We ran r²SCAN on an O atom (bonded to 2 Ga and 1 Zn; 2.74 Å from the defect) at an O vacancy (charge 0; the missing O was bonded to 2 Ga and 1 Zn; nearest metals Ga at 1.6 Å, Ga at 1.9 Å, Zn at 2.6 Å, Ga at 3.0 Å and Ga at 3.1 Å) in amorphous In-Ga-Zn-O (In:Ga:Zn = 1:2:1) (remark: such values missed their lab check; a learned potential made the glass) and found that its quadrupole coupling C_Q of ¹⁷O is 5.70 MHz and its field-gradient asymmetry η is 0.34.